Computed values

At the r²SCAN level, Li2Mn2GeTe5 (Cmc21, orthorhombic) shows a total magnetic moment per atom of 0.00 Bohr magnetons per atom. According to r²SCAN, Ba2HfO4 (I4/mmm, tetragonal) has a computed bandgap energy of 3.84 eV. According to PBEsol, Nb3Fe8Zn (P3m1, trigonal) has a shear modulus of elasticity of 102 GPa and a tensile modulus of 266 GPa. At the r²SCAN level, MoB2O6 (Cm) shows an average volume per atom of 14.7 Å^3/atom. At the r²SCAN+rVV10 level, GaMo3N5 (Cm) shows an enthalpy of formation of -0.57 eV/atom. According to r²SCAN+rVV10, BiOS (P1, triclinic) has an average volume per atom of 19.6 Å^3/atom. At the r²SCAN level, Zr3Co3NiSn3 (P3m1, trigonal) shows a bulk elastic modulus of 133 GPa. According to r²SCAN+U+rVV10, MoSeF7 (P3m1, trigonal) has an average volume per atom of 15.6 Å^3/atom. At the r²SCAN+rVV10 level, YMoSbO7 (P21/m) shows an average volume per atom of 16.0 Å^3/atom. At the r²SCAN level, Ti2Ge (P-62m) shows an average volume per atom of 16.2 Å^3/atom. At the HSE06 level, Cd4MnTeSe4 (I-4) shows a computed min. direct gap of 1.48 eV. At the r²SCAN level, In2Ti2VS6 (P-31m, trigonal) shows an enthalpy of formation of -1.17 eV/atom. At the r²SCAN level, ZrFe4Al8 (I4/mmm, tetragonal) shows a mass density of 4.81 g/cm³, an E_compound − E_competing phases of -30 meV atom⁻¹, a cohesive energy per atom of 4.46 eV/atom and a total density of states (TDOS) at EF of 0.42 per eV per atom. At the r²SCAN+rVV10 level, AuSbO2 (Cc, monoclinic) shows a computed bandgap energy of 0.00 eV. At the r²SCAN+DMFT at 600 K with a fixed double counting level, Mo4MnFe3Si4 (Pm, monoclinic) (double counting: fixed, bands: r2scan, kelvin: 600) shows a percentage of magnetic-ion-derived states at the poorer edge of the DMFT gap Eg, reported as 0 if Eg is zero or set by a wide band of 0.00 %. At the r²SCAN+U level, Mn2ThO6 (P-31m) shows a bulk elastic modulus of 197 GPa. At the r²SCAN level, Ho2Fe2Si2C (C2/m) shows a mass density of 7.87 g/cm³, an E_compound − E_competing phases of -44 meV atom⁻¹ and a total density of states (TDOS) at EF of 0.33 per eV per atom. According to r²SCAN+U, Lu3CuO6 (Ibca, orthorhombic) has a total magnetic moment per atom of 0.00 Bohr magnetons per atom. At the r²SCAN level, Mg3Co4Ge3 (P4/nmm) (remark: the magnetic order is undecided) shows a largest local moment of 2.13 μ_B, a magnetization of 0.20 T, a magnitude of the spin polarisation of the Fermi-level density of states of 15 % and an energy gain of the FM state over the most stable alternative spin configuration of 1 meV per magnetic atom. At the r²SCAN level, La3Rh4Zn4 (Immm, orthorhombic) shows an enthalpy of formation of -0.63 eV/atom. According to r²SCAN, SrCaLu2O5 (Cmcm, orthorhombic) has an enthalpy of formation of -3.52 eV/atom. According to r²SCAN+rVV10, TiTa2O7 (Pnma, orthorhombic) has a total magnetic moment per atom of 0.00 Bohr magnetons per atom. According to r²SCAN, SrCu3O3 (P6122) has an enthalpy of formation of -1.30 eV/atom. According to r²SCAN+rVV10, Li2HgSiTe4 (I-4, tetragonal) has a computed min. direct gap of 2.04 eV.